Calculated properties

clean (100) surface of TiN, reaction Ru(EtCp)(dmpd) → Ru(EtCp)* + dmpd* (Ru(EtCp)(dmpd) = (2,4-dimethylpentadienyl)(ethylcyclopentadienyl)ruthenium) at a full inhibitor layer of butylphosphonic acid (bound by BuPO3H2 → PC4H10O3* + ½ H2; 5.6 per nm²), lateral cell area 1.78 nm², under 10 Pa of gas / transition-state theory on optB88-vdW//r2SCAN+rVV10 (remark: not checked against measurements; a structure isn't fully relaxed; a surface atom is drawn up, over an unknown barrier; from a constrained structure, not a true saddle; its electronic state is in doubt; with estimated vibrations) / decadic logarithm of the rate coefficient in s⁻¹ for reaction out of the adsorbed state at 250 °C -91.4
amorphous In-Ga-Zn oxide (In:Ga:Zn = 4:2:3), Zn atom (bonded to 4 O; 3.76 Å from the defect) at an O vacancy holding one H (charge +1; as H on metal; the missing O was bonded to 3 In and 1 Zn; nearest metals In at 1.9 Å, Zn at 2.0 Å, In at 2.5 Å, In at 3.1 Å and Zn at 3.5 Å) / LAK on r2SCAN geometries (remark: such values missed their lab check; a learned potential made the glass) / ⁶⁷Zn quadrupolar coupling constant C_Q 9.7 MHz